compound	symmetry	system	method	magnetic moment per atom [μB per atom]
TaRhCo4 intermetallic	F-43m	-	DFT (PBEsol)	0.91
NiC2N2SeS	Cm	+3% uniaxial strain along [010]	rVV10	0.29